Calculations on the gas-phase reaction RhCp(CO)(PF3) → RhCp(CO) + PF3 with PBE0-D3(BJ) yield a Rh-P distance to the leaving ligand in the reactant of 2.127 Å, a total Wiberg-Mayer bond order to the leaving ligand of 0.89, a relaxed force constant of the bond that breaks of 282 N/m, a Bader charge on the leaving ligand in the reactant of 0.07 e and an electronic dissociation energy to unrelaxed fragments of 254 kJ/mol.